Computed values

Task: estimate the LDA result for ordered Cd<sub>0.4</sub>Zn<sub>0.6</sub>Se(100) surface [No. 119] (4.1 Å slab) (remark: doubtful: it includes the strain energy of another functional's geometry).
Answer: surface energy 0.4 J/m2

Task: estimate the PET-MAD-S 1.6 (machine-learned potential) result for In on the Mo site (next to 6 S) in MoTiS<sub>3</sub>Te [No. 156] (1 in every 6 substituted) (remark: doubtful: it includes the strain energy of another functional's geometry).
Answer: substitution energy 3.1 eV

Q: What does HSE06 give for GaLiSTe [No. 9]?
A: The lattice constant a is 8.444 Å, the lattice constant b is 8.476 Å, the lattice constant c is 6.780 Å, the density is 3.984 g/cm³, the mean distance to the nearest neighbour is 2.417 Å and the mean distance from Te to its 4 nearest neighbours is 2.694 Å.

Q: What does TPSS give for the neutral Li interstitial in WZ AlAs (48 atoms/cell)?
A: The computed widest gap near the Fermi level is 1.811 eV and the computed gap between filled and empty levels is 0.000 eV.
When undoped AlAs (phase not stated) is measured, the band gap is 2.2 eV (at 0 or 4 K).